compound	space group	method	volume [Å³/atom]
Na₂LiAu₃C₆	R32, rhombohedral	r²SCAN	19